Simulation summary

With optB88-vdW//rev-vdW-DF2, we obtain for the H₂* + F* → HF* + H* step on the N/Ti-terminated (100) facet of TiN (remark: the same calculation in rev-vdW-DF2 missed its lab check; freeing the products takes more than this barrier; DFT didn't follow the whole path; a reactant or product has no intact minimum) an activation energy relative to the separately adsorbed reactants of 1.54 eV.